Calculated properties

According to ωB97M-V/SMD//B3LYP-D4, intermediate 1 in the cleavage of the Si-Si bond of SiH(SiH3)2-SiH3, a cluster model of silicon, by OH⁻ in water (6 further explicit waters, etchant at 1 mol/L, associative path; at this point: adduct) has a Wiberg bond order between the central Si and the leaving Si of 0.69, an IAO charge on the central Si atom of 0.39 e, a leaving-silicon IAO charge of 0.11 e and a Wiberg bond index (WBI) for the new Si-O bond of 0.39.